intermetallic OsRhAl2 [Fm-3m, #225] / revPBE / density of states within about 0.2 eV of the Fermi energy: 0.304 states/eV per atom / ⟨vF⟩: 8.285 10⁵ m/s
rhenium cobalt boride ReCoB, (100) film, about 8 Å thick, with Pt for the outermost Co / DFT-PBEsol / density of states within about 0.2 eV of the Fermi energy: 0.684 states/eV per atom
tantalum molybdenum oxide TaMoO4 [P2_1/c, #14], (001) face, 5.0 Å film / DFT-r2SCAN / density of states within about 0.2 eV of the Fermi energy: 0.506 states/eV per atom
PdAsSe (110) [P2_13, #198], 8.6 Å film / DFT-r2SCAN / density of states within about 0.2 eV of the Fermi energy: 0.406 states/eV per atom
intermetallic RhCo (11-20) [P-6m2, #187], 7.8 Å film / DFT-PBEsol / density of states within about 0.2 eV of the Fermi energy: 1.538 states/eV per atom / spin polarization ratio near the Fermi energy: -25.39 % / highest spin magnetic moment among all atomic sites: 2.000 Bohr magnetons
WGeSi [I4mm], (110) surface, 6.9 Å film / DFT-PBE / density of states within about 0.2 eV of the Fermi energy: 0.666 states/eV per atom
MoPt2-type VNi2 (001), 11.3 Å film / r²SCAN+rVV10 / density of states within about 0.2 eV of the Fermi energy: 1.157 states/eV per atom
intermetallic Fe2Ni3, (100) film, about 7 Å thick ({211} on the underlying cubic axes), with Pt for the outermost Ni / DFT-r2SCAN / density of states within about 0.2 eV of the Fermi energy: 0.823 states/eV per atom / spin polarization ratio near the Fermi energy: -66.69 % / highest spin magnetic moment among all atomic sites: 3.162 Bohr magnetons
copper antimonide Cu2Sb, (001) film, about 12 Å thick / optB88-vdW / density of states within about 0.2 eV of the Fermi energy: 0.388 states/eV per atom
sodium nickel selenide NaNiSe2 [C2/c, #15] / DFT-PBEsol / density of states within about 0.2 eV of the Fermi energy: 0.667 states/eV per atom
CdO [Fm-3m], (001) surface, 14.1 Å film / DFT-PBE / density of states within about 0.2 eV of the Fermi energy: 0.048 states/eV per atom
L11 NiCu (10-10), 4.3 Å film / AM05 / density of states within about 0.2 eV of the Fermi energy: 1.203 states/eV per atom / spin polarization ratio near the Fermi energy: -61.09 % / highest spin magnetic moment among all atomic sites: 0.583 Bohr magnetons
RuCuAl4 [I422], (100) surface, 8.9 Å film / DFT-r2SCAN / density of states within about 0.2 eV of the Fermi energy: 0.503 states/eV per atom
iron sulfide FeS [Pnma, #62], (001) face, 5.6 Å film / DFT-PBE (remark: doubtful) / density of states within about 0.2 eV of the Fermi energy: 0.517 states/eV per atom
rock-salt ZrN [Fm-3m], (001) surface, 20.5 Å film / PW91 / density of states within about 0.2 eV of the Fermi energy: 0.348 states/eV per atom
AgCoAl [I4mm], (110) surface, 10.2 Å film / DFT-PBEsol / density of states within about 0.2 eV of the Fermi energy: 0.734 states/eV per atom